Ba<sub>2</sub>IrAl<sub>2</sub> (No. 166) by DFT (r2SCAN) -> enthalpy of formation -0.52 eV/atom